compound	system	theory	remark	apparent activation energy relative to the gas-phase reactant [eV]
bond cleavage in HCHO* to yield HCO* and H* on Ru(0001) with an acetylacetonate adlayer of 2.5 ligands nm⁻²	1.59 nm² cell, acac: acetylacetonate	rev-vdW-DF2	this method missed its lab check on clean surfaces' barriers; any barrier to entering the layer is left out	-0.95
N₂H₄* → 2 NH₂* on Cp-precovered Mo(321) (2.4 Cp/nm²)	1.67 nm² cell	RPBE//rev-vdW-DF2	the layer has a lower arrangement that the search missed; any barrier to entering the layer is left out	-0.09